Within HSE06 ΔSCF on r²SCAN geometries, a Ga atom (neighbours O at 1.79, 1.81, 1.84 and 1.84 Å; nearest metal In at 2.97 Å; 2.38 Å from the defect) at interstitial H (charge +1; as a hydroxyl; nearest metals Ga at 2.4 Å, Zn at 2.6 Å, Ga at 3.2 Å, In at 3.2 Å and Ga at 3.4 Å) in amorphous InGaZnO4 of low density (4.75 g/cm³) (remark: not checked against measurements; a learned potential made the glass; includes a lasting rearrangement of the glass; without the cell's charged background, about 0.2 eV higher per unit of positive charge) is found to have a XPS chemical shift ΔEb of the Ga 2p level relative to its mean in the defect-free film of -0.19 eV.
Within r²SCAN ΔSCF, a Ga atom (neighbours O at 1.87, 1.91 and 1.92 Å; H at 1.62 Å; nearest metal Zn at 2.88 Å; 1.62 Å from the defect) at an O vacancy holding one H (charge +1; as H on metal; the missing O was bonded to 1 Ga and 3 Zn; nearest metals Ga at 1.7 Å, Zn at 2.1 Å, Zn at 2.1 Å, Zn at 2.3 Å and Ga at 3.0 Å) in amorphous In-Ga-Zn oxide (In:Ga:Zn = 1:3:2) (remark: not checked against measurements; a learned potential made the glass; without the cell's charged background, about 0.2 eV higher per unit of positive charge) is found to have a XPS chemical shift ΔEb of the Ga 2p level relative to its mean in the defect-free film of 0.49 eV.
Within PBEsol ΔSCF on r²SCAN geometries, F on O's site next to a vacancy of Ga in β-Ga2O3 (C2/m) (charge -2, on the Ga site with 4 O at 1.84 to 1.87 Å, the Ga site with 4 O at 1.84 to 1.87 Å, the Ga site with 4 O at 1.84 to 1.87 Å and the O site with 3 Ga at 1.84 to 1.94 Å, atom: Ga with 6 O at 1.92 to 2.04 Å, part of the defect) (remark: such values missed their lab check, which had only other elements) is found to have a Ga 2p core-level binding energy shift relative to the average over Ga sites in the perfect crystal of -0.83 eV.
Substitutional B on the As site in GaAs (charge -2, atom: Ga with 1 B at 2.08 Å and 3 As at 2.53 Å, 2.1 Å from the defect) was studied in PBEsol ΔSCF on r²SCAN geometries (remark: such values missed their lab check, which had only other elements; one k-point can split like atoms by about 0.3 eV), where its Ga 2p core-level shift relative to the perfect crystal equals -0.90 eV.
Within HSE06 ΔSCF on r²SCAN geometries, a Ga atom (neighbours O at 1.89, 1.90, 1.91, 1.96 and 2.03 Å; nearest metal Zn at 2.87 Å) in amorphous In-Ga-Zn oxide (In:Ga:Zn = 1:2:1) (defect-free, quenched sample 2) (remark: not checked against measurements; a learned potential made the glass) is found to have a XPS chemical shift ΔEb of the Ga 2p level relative to its mean in the defect-free film of -0.07 eV.
Within PBEsol ΔSCF on HSE06 geometries, a Ga atom (bonded to 5 O at 1.87 to 2.03 Å; 5.6 Å into the amorphous InGaZnO4 from the interface) in a stack of amorphous Al2O3 on amorphous InGaZnO4 (remark: atoms' shifts narrowly missed their lab check; one small model of the interface) is found to have a Ga 2p binding energy shift relative to the average inside the amorphous InGaZnO4 of -0.06 eV, a Ga 2p binding energy shift without final-state screening, measured from the average line inside the amorphous InGaZnO4 of -0.08 eV and a ΔBE(Ga 2p) from final-state screening (vs. a-InGaZnO4 interior average) of 0.02 eV.
A Ga atom (neighbours O at 1.82, 1.89 and 1.90 Å; H at 1.55 Å; nearest metal Zn at 2.90 Å; 1.55 Å from the defect) at an O vacancy holding one H (charge +1; as H on metal; the missing O was bonded to 2 Ga and 1 Zn; nearest metals Ga at 1.8 Å, Zn at 2.3 Å, Ga at 2.3 Å, Zn at 3.1 Å and Ga at 3.1 Å) in amorphous In-Ga-Zn-O (In:Ga:Zn = 1:3:6) was studied in LAK ΔSCF on r²SCAN geometries (remark: not checked against measurements; a learned potential made the glass; without the cell's charged background, about 0.2 eV higher per unit of positive charge), where its XPS chemical shift ΔEb of the Ga 2p level relative to its mean in the defect-free film equals -0.11 eV.
Within HSE06 ΔSCF, a Ga atom (bonded to 3 O at 1.87 to 1.94 Å and 1 In at 2.70 Å; 1.7 Å from the defect's centre; 6.8 Å into the amorphous InGaZnO4 from the interface) at an O vacancy (charge 0; 5.2 Å into the amorphous InGaZnO4 from the interface) in a stack of amorphous InGaZnO4 capped with amorphous HfO2 (remark: atoms' shifts narrowly missed their lab check; one small model of the interface) is found to have a Ga 2p XPS peak shift toward higher binding energy from the average position inside the amorphous InGaZnO4 before the defect is introduced of -0.38 eV.
The vacancy–Al complex (V_Ga–Al_Ga) in GaN (charge -3, atom: Ga with 4 N at 1.85 to 1.99 Å, 3.1 Å from the defect) was studied in HSE06 ΔSCF on r²SCAN geometries (remark: such values missed their lab check, which had only other elements), where its Ga 2p core-level shift relative to the perfect crystal equals -1.44 eV.
A metal with a share of the trapped electrons at interstitial H (charge -1; with two electrons trapped on metals) in amorphous In-Ga-Zn-O (In:Ga:Zn = 2:1:1) was studied in HSE06 ΔSCF on r²SCAN geometries (remark: not checked against measurements; a learned potential made the glass; without the cell's charged background, about 0.2 eV higher per unit of positive charge; some sites may ionize in a larger cell; some sites aren't minima in HSE06; most sites include a lasting rearrangement of the glass; most sites are probably less stable than at charge +1), where its site-averaged Ga 2p CLS (5 Ga sites, site BE minus mean Ga BE in the defect-free film) equals -0.46 eV, its Ga 2p binding energy minus its mean value in the defect-free film (minimum over 5 Ga sites) equals -0.84 eV and its shift in Ga 2p core-electron binding energy (ΔCEBE) from the Ga average of the film without defects, maximum of 5 gallium sites equals -0.15 eV.
Within HSE06 ΔSCF on r²SCAN geometries, a Ga atom (neighbours O at 1.83, 1.83, 1.90 and 1.93 Å; nearest metal Ga at 2.82 Å; 3.17 Å from the defect) at interstitial H (charge +1; as a hydroxyl; nearest metals Ga at 2.5 Å, Ga at 2.5 Å, Ga at 2.7 Å, Ga at 2.8 Å and Ga at 3.1 Å) in In-Ga-O in the amorphous phase (In:Ga at. ratio 1:5) (remark: not checked against measurements; a learned potential made the glass; without the cell's charged background, about 0.2 eV higher per unit of positive charge) is found to have a XPS chemical shift ΔEb of the Ga 2p level relative to its mean in the defect-free film of 0.55 eV.
A Ga atom (neighbours O at 1.83, 1.86 and 1.92 Å; H at 1.56 Å; nearest metal Zn at 2.85 Å; 1.56 Å from the defect) at interstitial H (charge -1; as H on metal; nearest metals Ga at 1.6 Å, Zn at 2.6 Å, Zn at 2.9 Å, Zn at 3.0 Å and Zn at 3.0 Å) in amorphous In-Ga-Zn-O (In:Ga:Zn = 1:1:4) was studied in LAK ΔSCF on r²SCAN geometries (remark: not checked against measurements; a learned potential made the glass; usually not the lowest form at this charge; without the cell's charged background, about 0.2 eV higher per unit of positive charge), where its XPS chemical shift ΔEb of the Ga 2p level relative to its mean in the defect-free film equals -0.08 eV.
Within r²SCAN ΔSCF, a Ga atom (neighbours O at 1.82, 1.84, 1.87 and 1.88 Å; nearest metal Zn at 2.85 Å) in Ga-Zn-O in the amorphous phase (Ga:Zn at. ratio 1:2) (melt-quench model no. 2, without defects) (remark: not checked against measurements; a learned potential made the glass) is found to have a XPS chemical shift ΔEb of the Ga 2p level relative to its mean in the defect-free film of -0.37 eV.
A Ga atom (with a share of the trapped electrons; neighbours O at 1.87, 1.89 and 2.08 Å; nearest metal Ga at 2.52 Å; 1.71 Å from the defect) at an O vacancy (charge 0; the missing O was bonded to 3 Ga; nearest metals Ga at 1.6 Å, Ga at 1.7 Å, Ga at 2.4 Å, Ga at 2.8 Å and Ga at 3.2 Å) in amorphous In-Ga-Zn-O (In:Ga:Zn = 1:4:1) was studied in r²SCAN ΔSCF (remark: not checked against measurements; a learned potential made the glass), where its XPS chemical shift ΔEb of the Ga 2p level relative to its mean in the defect-free film equals -0.18 eV.
Within r²SCAN ΔSCF on HSE06 geometries, a Ga atom (bonded to 1 H at 1.76 Å and 4 N at 1.99 to 2.03 Å; bonded to the added H; 1.6 Å into the GaN from the interface at the N face (000-1) of GaN) at interstitial H (charge -1; 2.2 Å into the GaN from the interface at the N face (000-1) of GaN) in a stack of Al2O3 layer on the (0001) surface of GaN (remark: atoms' shifts narrowly missed their lab check; one small model of the interface; the glass has partly ordered) is found to have a Ga 2p XPS chemical shift relative to the average binding energy inside defect-free GaN of -0.48 eV.
Within HSE06 ΔSCF on r²SCAN geometries, a Ga atom (with a share of the trapped electrons; neighbours O at 1.86, 1.92 and 1.95 Å; nearest metal Zn at 2.41 Å; 3.28 Å from the defect) at interstitial H (charge -1; as a hydroxyl; nearest metals Zn at 2.3 Å, Zn at 2.3 Å, Ga at 2.5 Å, Ga at 2.8 Å and In at 3.0 Å) in amorphous In-Ga-Zn oxide (In:Ga:Zn = 1:1:2) (remark: not checked against measurements; a learned potential made the glass; metals trap two of the electrons, and in HSE06 such forms are almost never as stable as charge +1; without the cell's charged background, about 0.2 eV higher per unit of positive charge) is found to have a XPS chemical shift ΔEb of the Ga 2p level relative to its mean in the defect-free film of -0.56 eV.